First-principles data

| Crystal | Symmetry | Functional | Result |
|---|---|---|---|
| orthorhombic MoNi | Cmcm, No. 63 | r2SCAN meta-GGA | ρλ along the worst axis 16.3 ×10⁻¹⁶ Ω m² |
| Ti2MnPdSb2 | R3m | r2SCAN meta-GGA | ρλ along the worst axis 216 ×10⁻¹⁶ Ω m² |
| hexagonal Ir6In5B2 | P-62m, No. 189 | r2SCAN meta-GGA | ρλ along the worst axis 27.8 ×10⁻¹⁶ Ω m² |
| hexagonal LaNi3Si2 | P63/mmc, No. 194 | r2SCAN meta-GGA | ρλ along the worst axis 18.7 ×10⁻¹⁶ Ω m² |
| rhombohedral Sc4RuCu2 | R-3m, No. 166 | r2SCAN meta-GGA | ρλ along the worst axis 15.1 ×10⁻¹⁶ Ω m² |
| orthorhombic Ti6RhPd5 | Immm, No. 71 | r2SCAN meta-GGA | ρλ along the worst axis 12.5 ×10⁻¹⁶ Ω m² |
| ScFe6Si6 | P6/mmm | r2SCAN meta-GGA | ρλ along the worst axis 37.5 ×10⁻¹⁶ Ω m² |
| tetragonal La2CoIr3As4 | P-4m2, No. 115 | r2SCAN meta-GGA | ρλ along the worst axis 35.3 ×10⁻¹⁶ Ω m² |
| tetragonal VNiGa | I4mm, No. 107 | r2SCAN meta-GGA | ρλ along the worst axis 19.0 ×10⁻¹⁶ Ω m² |
| rhombohedral PuB2C | R-3m, No. 166 | r2SCAN meta-GGA | ρλ along the worst axis 58.0 ×10⁻¹⁶ Ω m²; charge-current spin polarization P_j -51 % |
| tetragonal Sc3InAl2 | P4/mmm, No. 123 | r2SCAN meta-GGA | ρλ along the worst axis 58.7 ×10⁻¹⁶ Ω m² |
| hexagonal BaMg2Pt3 | P6/mmm, No. 191 | r2SCAN meta-GGA | ρλ along the worst axis 20.4 ×10⁻¹⁶ Ω m² |